Computed values

* Cd2InSbO6 [No. 146]: DFT (r2SCAN) net spin moment 0.0 μB per atom